SrCaZrTiO6 in P-42c by rigid-ion Morse (force field) → relative energy vs. I-4 ordering 10.35 meV/atom
Al2BGaN4 in #121 by PBE+D3(BJ) (remark: doubtful: it includes the strain energy of another functional's geometry) → relative energy vs. I-4 ordering -30.94 meV/atom
AlGaIn2N4 in #121 by PW91 (remark: doubtful: it includes the strain energy of another functional's geometry) → relative energy vs. I-4 ordering 27.85 meV/atom